Simulation summary

r2SCAN meta-GGA predicts that tetragonal ordered Mg0.6Zn0.4O (I4/mmm, no. 139) (pressure: 6 GPa) has a change in volume of -3.063 %.
r2SCAN meta-GGA gives tetragonal Al1 As3 B2 (I-4m2, no. 119) (pressure: 7.5 GPa) a change in volume of -5.809 %.
r2SCAN meta-GGA gives Co2NiCu3Sn6 (R-3) (at 12 GPa) a change in volume of -8.432 %.
r2SCAN meta-GGA predicts that rhombohedral Mg2 O6 Sr1 Te1 (R-3, no. 148) (pressure: 7.5 GPa) has a change in volume of -4.932 %.